DFT results

r²SCAN run on interstitial H in amorphous In-Zn oxide (In:Zn = 1:2), charge -1, as a hydroxyl whose O is bonded to Zn at 2.05 Å, In at 2.14 Å, with the next O 2.73 Å from H (remark: a learned potential made the glass; this method's wavenumbers just missed their lab check) finished: harmonic vibrational frequency of the O-H stretch = 3752 cm⁻¹, r(O–H) = 0.965 angstrom, Bader charge of the hydrogen atom = 0.56 e
r2SCAN+rVV10 run on fluorinated (111) facet of bixbyite In2O3 carrying 3.4 F per square nanometre, reaction In(C2H5)* + F* + Zn(C2H5)2(g) → In(C2H5)2* + ZnF(C2H5)(g) at a top In atom (originally bonded to 3 O and 3 F), periodic surface cell, 1.78 nm² in area (remark: not checked against measurements; a state may be metastable) finished: energy change on ligand uptake = 2.17 eV
r2SCAN+rVV10//rev-vdW-DF2 run on reaction Ir(EtCp)(chd)* → Ir(chd)* + (EtCp)* on Ir(111), chd: 1,3-cyclohexadiene (remark: this method puts whole depositions too far uphill) finished: ΔE of reaction with adsorbates at infinite separation = -3.12 eV
r²SCAN run on Ba-substituted polar orthorhombic HfO2 with Ba on 3.12% of cation sites and 1.56% of the O sites vacant to compensate it, (111)-oriented film, ε = +1% (biaxial), one Hf31BaO63 special quasirandom structure, monodomain, x1 along the long cell axis, x3 along P referenced to fluorite (remark: not checked against measurements) finished: 33 component of the piezoelectric stress tensor e = -1.32 C/m², 31 component of the piezoelectric stress tensor e = -2.34 C/m², 32 component of the piezoelectric stress tensor e = -1.70 C/m², 15 component of the piezoelectric stress tensor e = -0.44 C/m², 24 component of the piezoelectric stress tensor e = 0.48 C/m²
optB88-vdW//rev-vdW-DF2 run on HCHO* → HCO* + H* on the Mo/N-terminated β-Mo2N(001) surface (remark: not checked against measurements) finished: ΔE of reaction with adsorbates at infinite separation = -0.03 eV
HSE06 on r2SCAN geometries run on amorphous InGaZnO4, Zn atom (bonded to 5 O; 3.30 Å from the defect) at interstitial H (charge +1; as a hydroxyl; nearest metals Zn at 2.2 Å, In at 2.5 Å, In at 2.6 Å, Ga at 2.6 Å and In at 2.7 Å) (remark: such values missed their lab check; a learned potential made the glass) finished: ⁶⁷Zn NMR quadrupolar coupling parameter C_Q = -23.2 MHz
rev-vdW-DF2 run on reaction SiH4* → SiH3* + H* on Ni/Si-terminated NiSi(111) precovered with 1.3 (Cp) per nm², slab area 1.54 × 10⁻¹⁴ cm² per cell (remark: this method missed its lab check on clean surfaces' barriers; the barrier may be too low, as DFT didn't follow the whole path; the clean surface's cell may differ in width; the clean surface's value is doubtful; it binds differently on the clean surface) finished: change in apparent activation energy relative to the clean surface, both measured from the gas phase = -0.09 eV
harmonic transition-state theory on RPBE//rev-vdW-DF2 run on formation of N* and Si* from SiN* on a γ-TiAl(110) slab terminated by its Al layer finished: log₁₀ of the forward rate constant kf (s⁻¹) at 200 °C = 9.4, log₁₀ of the forward rate constant kf (s⁻¹) at 300 °C = 10.0, log₁₀ of the forward rate constant kf (s⁻¹) at 400 °C = 10.4, log₁₀(k_−1/s⁻¹), reverse step, per site with θ = 1 for each reacting adsorbate, T = 300 °C = 9.2
r2SCAN+rVV10 run on Si(100)-(2×1):H with one H per dimer atom, reaction Si-H* + HfCp2Me2 → Si-Hf(C5H5)2Me* + CH4 (HfCp2Me2 = bis(cyclopentadienyl)dimethylhafnium), 1.18 nm² of surface per supercell finished: dTS(H–C) of the bond formed in the reaction = 1.54 angstrom, dTS(Hf–Si) of the bond formed in the reaction = 3.18 angstrom, dTS(Si–H) of the bond cleaved in the reaction = 1.75 angstrom, dTS(Hf–C) of the bond cleaved in the reaction = 2.47 angstrom, lower limit of the transition-state imaginary frequency = 861 cm⁻¹, ZPE contribution to the energy of the transition state measured from the separated reactants = 0.07 eV
r2SCAN ΔSCF on HSE06 geometries run on monoclinic-phase (001) HfO2 on top of a-SiO2, Si atom (bonded to 3 O at 1.68 to 1.73 Å and 1 Hf at 3.00 Å; 1.4 Å from the defect's centre; 0.6 Å into the amorphous SiO2 from the interface) at an O vacancy (charge 0; 0.2 Å into the monoclinic HfO2 from the interface) in a stack (remark: atoms' shifts narrowly missed their lab check; one small model of the interface; the frozen core made Si's shifts 12% too large in test molecules) finished: change in the same atom's Si 2p binding energy on introducing the defect = -1.43 eV
DD-RSH-CAM run on Si2ON2 in Cmc21, Cd_{Si} center finished: shortest Cd–O separation, defect charge +4 = 2.19 angstrom, distance of the Cd atom from the lattice site, charge +4 = 2.85 angstrom, shortest Cd–O separation, defect charge +2 = 2.07 angstrom, distance of the Cd atom from the lattice site, charge +2 = 2.11 angstrom, shortest Cd–O separation, defect charge 0 = 1.96 angstrom, distance of the Cd atom from the lattice site, charge 0 = 0.45 angstrom
RPBE on rescaled rev-vdW-DF2 geometries run on subsurface C_i in CuAl2(001) (θ phase, Al termination), C areal density 1.4 nm⁻², energetically preferred site in the top 2.15 Å of the solid (remark: the same calculation in rev-vdW-DF2 missed its lab check on pure metals) finished: absorption energy E_abs (C from gaseous CH4 minus 2 H2, negative values exothermic) = 3.01 eV, energy difference ΔE with respect to C at the surface adsorption site = 0.61 eV
ωB97X-D3(BJ) run on gaseous LiCp, name: (cyclopentadienyl)lithium finished: Li–C distance (center to ligand) = 2.086 angstrom
r2SCAN+rVV10 run on wurtzite-structure AlN with 8.33% of its cation sites occupied by Sc, (0001) film, -3% biaxial strain, Al44Sc4N48 SQS cell, homogeneous polarization switching via the h-BN-like structure finished: c-axis spontaneous polarization, half the polarization change on switching = 144.9 μC/cm2, average relative displacement of anions and cations on polarization reversal = 1.276 angstrom, anion effective charge Z_eff averaged over its displacement = -2.90 e
a collision-limit estimate on ωB97M-V//PBE0-D3(BJ) with Lindemann falloff run on gas-phase reaction Ni(dmap)2 → Ni(dmap) + dmap, dmap: 1-dimethylamino-2-propoxide (remark: not checked against measurements; unsure, as CCSD(T) disagrees; a ground state's spin is unsure) finished: log10 of the upper-bound rate coefficient in s⁻¹ (300 °C, 100 Pa N2 buffer gas) = -17.3
r2SCAN+rVV10 on rev-vdW-DF2 geometries run on one V atom on a substrate-free 1H-TaS2 single layer with an isolated S vacancy in the upper atomic plane of S (remark: this method missed its lab check; noisy, as this method makes the sheet falsely magnetic; a lower state that displaces an atom of the sheet isn't counted; a site away from the opening is lower) finished: adsorption energy at the most stable site, relative to the isolated atom (positive = bound) = 4.27 eV, energy at the most stable site relative to an adatom on the pristine sheet = 0.26 eV